First-principles data

We ran GGA-PBEsol on a neutral Se vacancy in PbSe2 (space group Pnnm) (24-atom cell) and found that its mean outward displacement of first-shell atoms from the defect site is -0.278 Å and its maximum host-atom displacement is 0.303 Å.
When a neutral Ti vacancy (site 2 of 2) in Zr2Ti4MoN7 (space group P-1) (42-atom cell) is calculated with r²SCAN-L, the N(E) within ~0.4 eV of E_F is 0.411 states/eV per atom.
We ran r²SCAN-L on a Bi_Sn center in trigonal BaGaSnH (space group No. 156) (1 of 9 replaced) (remark: doubtful: it includes the strain energy of another functional's geometry) and found that its energy of substitution is 0.24 eV.
When a (001) film of Pb2O3 (about 9 Å thick, with Ge for the outermost Pb) is calculated with HISS, the electron affinity χ is 5.43 eV.
We ran HSE03 on tetragonal V₂Ru (space group No. 139) and found that its N(E) within ~0.4 eV of E_F is 0.610 states/eV per atom.
When a 2D sheet of rhombohedral Cu₂MoBr₆ (space group No. 148) (2-layer-thick film) is calculated with rVV10, the N(E) within ~0.2 eV of E_F is 0.567 states/eV per atom, the spin polarization P close to the Fermi level is 97.01 % and the maximum atom-resolved spin moment is 1.811 Bohr magnetons.
When triclinic AgBSe₂ (space group No. 2) is calculated with N12-SX, the effective mass of electrons is 0.38 m₀.
We ran GGA-PBEsol on monoclinic HgSb₂Se₂Cl₂ (space group No. 12) and found that its direction-averaged hole mass m_h (harmonic mean) is 0.413 m₀, its arithmetic mean of the Voigt and Reuss shear moduli is 8.57 GPa, its aggregate Young's modulus Y (VRH) is 22.49 GPa, its ν_H is 0.313, its longitudinal sound velocity v_l (polycrystalline) is 2.318 km/s and its transverse acoustic velocity v_T in polycrystalline form is 1.210 km/s.
When TiMo8 (space group I4/mmm) is calculated with HSE (remark: doubtful: it includes the strain energy of another functional's geometry), the heat of formation is -0.08 eV/atom.
We ran r²SCAN+rVV10 on a Nb_Co center in B2 cobalt monosilicide (1 of 16 replaced) and found that its N(E) within ~0.4 eV of E_F is 0.265 states/eV per atom, its spin polarization P close to the Fermi level is -0.37 %, its total spin moment per cell is 11.93 Bohr magnetons and its maximum atom-resolved spin moment is 0.980 Bohr magnetons.
We ran r²SCAN+rVV10 on a Ge_Bi center in tetragonal BiAlO₃ (space group No. 99) (1 of 8 replaced) and found that its total spin moment per cell is 1 Bohr magnetons and its maximum atom-resolved spin moment is 0.217 Bohr magnetons.
When a neutral Cu vacancy in ScCu2Si2 (space group I4/mmm) (25-atom cell, from the pure elements) is calculated with GGA-PBEsol, the ΔE_f is 1.00 eV.
When cubic CoAlSi (space group No. 216) is calculated with HISS, the N(E) within ~0.4 eV of E_F is 0.458 states/eV per atom.
When a Co_Ta center (10-fold site) in orthorhombic ditantalum silicide (space group No. 62) (1 of 16 replaced) is calculated with r²SCAN, the N(E) within ~0.4 eV of E_F is 0.405 states/eV per atom, the spin polarization P close to the Fermi level is -7.66 %, the total spin moment per cell is 2.197 Bohr magnetons and the maximum atom-resolved spin moment is 1.639 Bohr magnetons.
When rhombohedral InAl₂B₂As₅ (space group No. 160) is calculated with r²SCAN+D3(BJ), the V/N is 20.0 Å³/atom.
We ran GGA-PBEsol on Au substituting for Zn (site 2 of 2) in ScZn2BiO6 (space group R3) (1 in 8) and found that its energy of substitution is 4.69 eV.
We ran HSEsol on the tetragonal Mo₄Rh₅Zn (110) surface (space group No. 123) (7.7 Å thick) and found that its vacuum work function is 4.62 eV.
We ran HSE on a Se_Mg center (site 2 of 2) in orthorhombic magnesium orthovanadate (space group No. 64) (1 of 6 replaced) and found that its calculated max. energy gap near E_F is 2.181 eV and its calculated energy of the lowest unoccupied state relative to the highest occupied state is 2.181 eV. When undoped Mg3V2O8 (Cmce) is measured, the optical gap is 3.85 eV (fundamental absorption boundary, optical absorption).
We ran GGA-PBEsol on Bi substituting for V in Zn3V2O8 (space group Cmce) (1 in 4) and found that its energy of substitution is 6.47 eV.
We ran MACE-MPA-0 (machine-learned potential) on the cubic plutonium monoantimonide (001) surface (space group No. 225) (15.4 Å thick) and found that its specific surface energy is 0.61 J m-2.
When Ga substituting for Sn (site 2 of 3) in Sn3Ge4Se2Te5 (space group Cm) (1 in 9) is calculated with rMS-RPBEl, the calculated energy of the lowest unoccupied state relative to the highest occupied state is 0.000 eV.
When the (110) surface of Ca3Mg4Sc (space group P4/mmm) (8.0 Å film) is calculated with r²SCAN+D3(BJ), the specific surface energy is 0.85 J m-2.
When a 2D sheet of hexagonal cadmium bromide (space group No. 186) (2-layer-thick film) is calculated with HSE06+D3, the electron affinity χ is 3.76 eV.
When a neutral Au_Zn center in hexagonal CaAu₆Zn₆ (space group No. 191) (relative to the pure elements, supercell of 39 atoms) is calculated with r²SCAN, the ΔE_f is 0.16 eV.